{"compound": "Ca2 Ni1 Rh3", "space_group": "R-3m, rhombohedral", "system": "+2% uniaxial strain parallel to [1-100]", "method": "DFT (PBEsol)", "remark": "without LO-TO splitting", "highest Γ-point phonon frequency [cm-1]": 264}
{"compound": "Cd1 S2 Se1 Sn2", "space_group": "P3m1, trigonal", "method": "r2SCAN meta-GGA", "lowest zone-centre optic mode frequency (negative when imaginary) [cm-1]": 35.46}
{"compound": "BaAu2As2", "space_group": "P21/m", "method": "r2SCAN meta-GGA", "Debye temperature derived from elastic moduli [K]": 188.7}
{"compound": "WC-type ZrSe", "method": "HSE06 hybrid DFT", "density of states N(E) averaged over approximately E_F ± 0.2 eV [states/eV per atom]": 0.068}
{"compound": "As1 Ga5 N2 P1 Sb1", "space_group": "Cm, monoclinic", "method": "r2SCAN meta-GGA", "mean atomic volume [Å³/atom]": 18}
{"compound": "TiPt8", "space_group": "I4/mmm", "method": "r2SCAN meta-GGA", "remark": "without LO-TO splitting", "highest Γ-point phonon frequency [cm-1]": 217}
{"compound": "AlB2N2P", "space_group": "I-4m2", "system": "at 5 GPa", "method": "DFT (PBEsol)", "remark": "doubtful: two programs disagree under PBEsol", "c-axis lattice thermal conductivity at 300 K [W/m·K]": 69.19}
{"compound": "Ag1 K1 O4 Zn3", "space_group": "Cm, monoclinic", "method": "HSE06 hybrid DFT", "minimum first-shell coordination distance d_min of Ag [Å]": 2.197, "longest center-to-vertex distance in the Ag coordination polyhedron [Å]": 2.338}